| formula | case | functional | remark | σ(E_f) across void-adjacent sites for q = 0 [eV] | σ(E_f) across void-adjacent sites for q = -1 [eV] | σ(E_f) across void-adjacent sites for q = -2 [eV] |
|---|---|---|---|---|---|---|
| molecular O₂ at an interstitial site in a-InGaZnO₄ generated with a cooling rate of 270 K/ps | EF = E_CBM, with respect to O₂(g) | DFT-HSE06 | a learned potential made the glass; not checked against measurements, and a related check on crystals missed; without dispersion | 0.38 | 0.28 | 0.36 |